DFT (LDA) run on TiTaSi2 in Pmmm, on the lattice of TiVSi2 finished: lowest Γ-point phonon frequency excluding acoustic modes (imaginary reported as negative) = 82.31 cm-1
DFT-PBEsol run on zinc-blende indium(III) phosphide in F-43m, no. 216, under biaxial strain of +2% in the (001) plane finished: lowest Γ-point phonon frequency excluding acoustic modes (imaginary reported as negative) = 288.4 cm-1